Crystal	Space group	System	Functional	Remark	Result
barium hydride (BaH2)	Pnma	-	GGA-PBEsol	-	static dielectric constant 10.6
H4NF	P6_3mc	-	PBEsol+D3	-	theoretical band gap 6.28 eV
WMo3S2Te6	Imm2	-2.25% uniaxial strain along [100]	rev-vdW-DF2	-	longest distance from S to its first shell of neighbours 2.441 Å; mean transverse strain 0.466 %
AuAg intermetallic	P-6m2	-	LAK	doubtful: it includes the strain energy of another functional's geometry	energy relative to the CuPt type structure 4.48 meV/atom